First-principles data

gaseous SbCl2(OtBu), name: (tert-butoxo)dichloroantimony
functional: ωB97M-V//ωB97X-D3(BJ)
Sb 5p share of the extra electron's orbital in the relaxed anion: 77 %
Cl 3p share of the extra electron's orbital in the relaxed anion: 14 %
root-mean-square radius of the extra electron's orbital in the relaxed anion: 1.9 Å

(110) surface of molybdenum, initially bare, with 4.8 fluorine atoms added per square nanometer, recoil ejection of F from the surface, T = 0 K, cell area A = 0.84 nm², outward recoil ⊥ surface, outermost F bound to 3 substrate Mo atoms
functional: PBEsol on r2SCAN geometries
remark: the same calculation in r2SCAN missed its lab check on differences between elements' cohesive energies
frozen-atom removal energy (to take neutral F far away with every atom frozen): 5.59 eV